DFT results

At the RPBE level, Hf at the Σ13 (431)[-111] symmetric tilt grain boundary in bcc Mo (one solute atom per 1.01 nm²) (remark: only its sign in r2SCAN was checked against measurements) shows a change in Griffith work of interfacial separation per solute atom (Rice-Wang, negative if embrittling), solute at the energetically preferred site on either fracture surface of 0.08 eV. According to r2SCAN, Al at the coincidence boundary between Rh (111) and Ti (0001) (solute coverage 1 atom per 1.00 nm², 16:13 coincidence cell, 13.9° rotation, Ti strained 1.6% and 1.6%) (remark: this method missed its lab check; an idealized interface, with no sites tried inside the Ti; the conductor would break within itself first) has a solute-induced change in the work of separation per solute atom in the Rice-Wang model, solute on the Ti side after fracture (negative = embrittling) of 2.05 eV and a change in the Griffith work of interfacial separation due to the solute (solute on the Ti fracture surface) of 0.33 J/m2. At the PBEsol level, aluminum substituted for silicon at the (111) twin boundary in MnP-structured NiSi (one segregated atom for every 1.14 nm² of boundary) (remark: not checked against measurements; the cut leaves faces that lie above the crystal's plain ones) shows a solute-induced change in the work of separation per solute atom in the Rice-Wang model, solute staying where cleavage leaves it (negative = embrittling) of -0.08 eV. At the r2SCAN level, C at the Mo(110)/β-Si₃N₄(0001) coincidence interface (one solute per 1.05 nm² of interface, lattice-matched at 15:2 surface cells with a 19.5° twist, mismatch strain of 3.6% and 1.5% taken up by Si₃N₄) (remark: this method missed its lab check; an idealized interface, with no sites tried inside the Si3N4; a lower structure may exist; the fracture surfaces are metastable; the parted face has a broken bond, near which the guest sits; includes a transfer of charge that parted faces wouldn't have) shows a Rice-Wang change in cleavage work per impurity atom (negative when embrittling), impurity left on the Si₃N₄ side of the cleaved interface of 0.60 eV and a change in work of separation per unit area, solute on the Si₃N₄ fracture surface of 0.09 J/m2. According to RPBE, interstitial B at the Σ9 (221)[1-10] symmetric tilt grain boundary in fluorite CoSi2 (one segregated atom for every 1.27 nm² of boundary) (remark: not checked against measurements; it's nearly two separate defects in one place; on the faces it's nearly two separate defects) has a change in Griffith work of interfacial separation per solute atom (Rice-Wang, negative if embrittling), solute at the energetically preferred site on either fracture surface of -0.81 eV. At the RPBE level, interstitial nitrogen at the coincidence boundary between IrAl(110) and the O-terminated (0001) surface of α-quartz SiO₂ (one solute per 1.27 nm² of interface, lattice-matched at 10:6 surface cells with a 0° twist, mismatch strain of 1.4% and -0.6% taken up by SiO₂) (remark: the same calculation in r2SCAN missed its lab check; an idealized interface, with no sites tried inside the SiO2; the partner has distorted; the conductor would break within itself first; the fracture surfaces are metastable; the bare oxygen-rich face may have a lower form) shows a Rice-Wang change in cleavage work per impurity atom (negative when embrittling), impurity left on the IrAl side of the cleaved interface of -0.92 eV. At the PBEsol level, Ta segregant at the Σ3 (111)[1-10] STGB in bcc W (one segregated atom for every 0.70 nm² of boundary) (remark: only its sign in r2SCAN was checked against measurements) shows a change in Griffith work of interfacial separation per solute atom (Rice-Wang, negative if embrittling), solute at the energetically preferred site on either fracture surface of 0.00 eV. At the PBEsol level, Ti-for-Al substitution at the NiAl(110)‖bcc-Ta(110) coincidence interface (solute coverage 1 atom per 0.70 nm², 2:3 coincidence cell, 0° rotation, Ta strained 0.1% and 0.1%) (remark: the same calculation in r2SCAN missed its lab check; an idealized interface, with no sites tried inside the Ta; the conductor would break within itself first) shows a Rice-Wang change in cleavage work per impurity atom (negative when embrittling), impurity left on the NiAl side of the cleaved interface of -0.08 eV. At the RPBE level, Co substituting for Ti at the coincidence interface of C54 TiSi₂(001) with Ta-terminated WC-type TaN(0001) (1 solute per 1.38 nm², 7:19 surface-cell coincidence, twist 4.2°, TaN strain -1.2% and -1.8%, axes set so that a < b < c) (remark: the same calculation in r2SCAN missed its lab check; an idealized interface, with no sites tried inside the TaN; may depend strongly on the coverage; the fracture surfaces are metastable; the conductor would break within itself first) shows a Rice-Wang change in cleavage work per impurity atom (negative when embrittling), impurity left on the TaN side of the cleaved interface of 0.92 eV. At the RPBE level, Cu-for-Si substitution at the Ru(0001)/Si-terminated CoSi₂(111) CSL interface (solute coverage 1 atom per 0.86 nm², 7:13 coincidence cell, 5.2° rotation, Ru strained 2% and 2%) (remark: the same calculation in r2SCAN missed its lab check; an idealized interface, with no sites tried inside the Ru; the conductor would break within itself first) shows a solute-induced change in the work of separation per solute atom in the Rice-Wang model, solute on the Ru side after fracture (negative = embrittling) of 1.12 eV. According to r2SCAN, Zn at the coincidence boundary between Mo (110) and Ti (0001) (solute coverage 1 atom per 1.05 nm², 15:14 coincidence cell, 0.4° rotation, Ti strained 1.4% and -0.6%) (remark: this method missed its lab check; an idealized interface, with no sites tried inside the Ti; the partner has distorted; may depend strongly on the coverage; the host has moments that may be an artifact) has a solute-induced change in the work of separation per solute atom in the Rice-Wang model, solute on the Ti side after fracture (negative = embrittling) of 0.49 eV and a change in the Griffith work of interfacial separation due to the solute (solute on the Ti fracture surface) of 0.07 J/m2. According to RPBE, Ti substituting for Ru at the coincidence interface of RuAl(110) with N-terminated TiN(111) (one solute atom per 1.64 nm², matched at 13:21 surface cells, rotated by 11.3°, TiN strained by 1.7% and -1.2%) (remark: the same calculation in r2SCAN missed its lab check; an idealized interface, with no sites tried inside the TiN) has a Rice-Wang change in cleavage work per impurity atom (negative when embrittling), impurity left on the RuAl side of the cleaved interface of 1.59 eV. According to r2SCAN, Ru at the Σ7 symmetric tilt GB with (321) boundary plane and [-111] rotation axis in fcc Cu (one segregated atom for every 0.96 nm² of boundary) (remark: only its sign was checked against measurements) has a solute-induced change in the work of separation per solute atom in the Rice-Wang model, solute staying where cleavage leaves it (negative = embrittling) of 0.51 eV and a change in ideal work of separation per area, solute remaining where cleavage leaves it of 0.09 J/m2. At the RPBE level, substitutional Ru on Si sites at the (112)[1-10] symmetric tilt grain boundary of C11b-WSi₂ (one segregated atom for every 0.82 nm² of boundary) (remark: not checked against measurements) shows a change in Griffith work of interfacial separation per solute atom (Rice-Wang, negative if embrittling), solute at the energetically preferred site on either fracture surface of -0.03 eV. At the r2SCAN level, Si substituting for Sc at the coincidence interface of Al3Sc(111) with Si-terminated 3C-SiC(111) (one solute per 1.16 nm² of interface, lattice-matched at 4:13 surface cells with a 13.9° twist, mismatch strain of 4.1% and 4.1% taken up by SiC) (remark: this method missed its lab check; an idealized interface, with no sites tried inside the SiC; the conductor would break within itself first; includes a transfer of charge that parted faces wouldn't have) shows a Rice-Wang change in cleavage work per impurity atom (negative when embrittling), impurity left on the SiC side of the cleaved interface of 0.23 eV and a change in work of separation per unit area, solute on the SiC fracture surface of 0.03 J/m2. At the r2SCAN level, Sb replacing Si at the coincidence interface between tetragonal MoSi₂ (110) and body-centred cubic Ta (110) (solute coverage 1 atom per 1.06 nm², 3:7 coincidence cell, 24.7° rotation, Ta strained 1.4% and -3.1%) (remark: this method missed its lab check; an idealized interface, with no sites tried inside the Ta; the conductor would break within itself first) shows a solute-induced change in the work of separation per solute atom in the Rice-Wang model, solute on the Ta side after fracture (negative = embrittling) of -2.64 eV and a change in the Griffith work of interfacial separation due to the solute (solute on the Ta fracture surface) of -0.40 J/m2.